Simulation summary

We ran HSE06 on Sn4PdTe4 (space group No. 215) and found that its calculated band gap E_g is 0.0 eV. When GaIn7P8 (space group No. 216) is calculated with HSE06, the calculated band gap E_g is 1.4 eV.